CuFePd₂, (100)-oriented slab, thickness ≈ 8 Å, indexed as {110} in the underlying tetragonal cell, Zn substituted for the outermost Cu by GGA-PBEsol => mean distance to the nearest neighbour 2.576 Å, height between the outermost atoms 5.985 Å, distance from a replaced site to the nearest atom of the rest of the film 2.629 Å
La₄O₉Sr₃ (R3, no. 146), Sr_La⁰ (site 2 of 4), periodic cell with 32 atoms by r²SCAN => net spin moment of the cell 1 μB, largest spin moment on one atom 0.144 μB
ceria, (111)-oriented slab, with a thickness of about 9 Å by r²SCAN => ionization energy 6.63 eV
TiTaMo2 (Cmcm), (001) surface, 9.0 Å film by HSE03 => calculated band gap 0.00 eV
Sr2VN3 (C2/c), Sn substituting for V, 1 in 4 by r2SCAN+D3(BJ)-ATM => net spin moment of the cell 1 μB, largest spin moment on one atom 0.258 μB
CaLa2Pd2 (P4/mbm), (101) surface, 12.7 Å film by r²SCAN => work function 2.78 eV
AgIn₃P₂Se₂ (P4̄m2, no. 115), Te_P, site fraction 1/8 by PBEsol+D3(BJ) => calculated gap between filled and empty levels 0.000 eV
LaNiP₂V (I4̄m2, no. 119), (100)-oriented surface, 7.6 Å thick layer by optPBE-vdW => density of states within about 0.2 eV of the Fermi level 0.614 states/eV per atom, spin polarisation near the Fermi level 28.61 %, largest spin moment on one atom 1.915 μB
Bi₂HgSn₂ (P1̄, no. 2), (100)-oriented surface, 8.8 Å thick layer by HSE (remark: doubtful: it includes the strain energy of another functional's geometry) => surface energy 0.27 J/m2
MgS₃Te₂Zn₄ (R3m, no. 160), (112̄0)-oriented surface, 8.0 Å thick layer by rev-vdW-DF2 => ionization energy 5.78 eV
C₄NbTa₂Ti (I4̄m2, no. 119), (100)-oriented surface, 8.8 Å thick layer by r²SCAN => mean distance to the nearest neighbour 2.123 Å, distance between the film's outermost nuclei 6.738 Å, shortest distance between two atoms 2.035 Å
ScW (P4/nmm, no. 129), (100)-oriented surface, 11.2 Å thick layer by HSE => density of states within about 0.2 eV of the Fermi level 0.776 states/eV per atom
Al₂CuIr (Cmme, no. 67) by MVS => density of states within about 0.4 eV of the Fermi level 0.077 states/eV per atom
AsGa₂InN₂ (P3m1, no. 156), (112̄0)-oriented surface, 3.6 Å thick layer by GGA-PBEsol => electron affinity 3.61 eV
PdV (P4/mmm, no. 123), (110)-oriented surface, 9.4 Å thick layer by MEAM (force field) => surface energy 2.40 J/m2
H₂MnO₇P₂ (C2/c, no. 15) by TASK => largest spin moment on one atom 4.683 μB